When gaseous C2F5 (name: pentafluoroethyl radical) is calculated with binary-encounter-Bethe (BEB) theory on G0W0 levels//ωB97X-D3(BJ) (remark: this method missed its lab check), the maximum total EI cross section is 8.71 Å².
When gaseous Si(iBu)F3 (name: trifluoro(isobutyl)silane) is calculated with binary-encounter-Bethe (BEB) theory on G0W0 levels//ωB97X-D3(BJ) (remark: this method missed its lab check), the maximum total EI cross section is 16.5 Å².
We ran binary-encounter-Bethe (BEB) theory on G0W0 levels//ωB97X-D3(BJ) on gaseous B(OMe)2 (name: dimethoxoboron) (remark: this method missed its lab check) and found that its maximum total EI cross section is 11.2 Å².
We ran binary-encounter-Bethe (BEB) theory on G0W0 levels//ωB97X-D3(BJ) on gaseous SnH3(SH) (name: trihydrido(sulfanyl)tin) (remark: this method missed its lab check) and found that its maximum total EI cross section is 9.82 Å².